First-principles data

| Crystal | Symmetry | Theory | Result |
|---|---|---|---|
| BaMg4AgZn2 | R-3m | r²SCAN | resistivity × MFP, worst axis 47.3 ×10⁻¹⁶ Ω m² |
| Ca2PdSn8 | P4/mmm | r²SCAN | resistivity × MFP, worst axis 20.2 ×10⁻¹⁶ Ω m² |
| Ag5Pd6S | Immm, orthorhombic | r²SCAN | resistivity × MFP, worst axis 24.4 ×10⁻¹⁶ Ω m² |
| Pt6Y2P | R-3m, rhombohedral | r²SCAN | resistivity × MFP, worst axis 22.1 ×10⁻¹⁶ Ω m² |
| TaFeSe3 | P21/m, monoclinic | r2SCAN+rVV10 | resistivity × MFP, worst axis 992 ×10⁻¹⁶ Ω m² |
| Na3PdH4 | Pmn21 | r²SCAN | resistivity × MFP, worst axis 81.0 ×10⁻¹⁶ Ω m² |
| IrRhCaSi2 | I-4m2, tetragonal | r²SCAN | resistivity × MFP, worst axis 19.6 ×10⁻¹⁶ Ω m² |
| Bi4ZrHf3 | Pmmn, orthorhombic | r2SCAN+rVV10 | resistivity × MFP, worst axis 20.5 ×10⁻¹⁶ Ω m² |
| Fe2SmGe2 | I4/mmm, tetragonal | r²SCAN | resistivity × MFP, worst axis 20.2 ×10⁻¹⁶ Ω m²; spin polarization of the current 63 % |
| Ag4Br5Cl2 | P-1, triclinic | r2SCAN+rVV10 | resistivity × MFP, worst axis 211 ×10⁻¹⁶ Ω m² |
| Ba8PdBi5 | I-4 | r2SCAN+rVV10 | resistivity × MFP, worst axis 62.7 ×10⁻¹⁶ Ω m² |
| Ga4ZnIr3Y2 | P-4m2, tetragonal | r²SCAN | resistivity × MFP, worst axis 42.3 ×10⁻¹⁶ Ω m² |
| InCu2La2 | P4/mbm, tetragonal | r²SCAN | resistivity × MFP, worst axis 21.9 ×10⁻¹⁶ Ω m² |
| Ti2PdSe6 | C2/m, monoclinic | r2SCAN+rVV10 | resistivity × MFP, worst axis 240 ×10⁻¹⁶ Ω m² |
| IrNiY3 | C2/m, monoclinic | r²SCAN | resistivity × MFP, worst axis 37.6 ×10⁻¹⁶ Ω m² |
| Ga9Pt2Ca3 | Immm, orthorhombic | r²SCAN | resistivity × MFP, worst axis 38.5 ×10⁻¹⁶ Ω m² |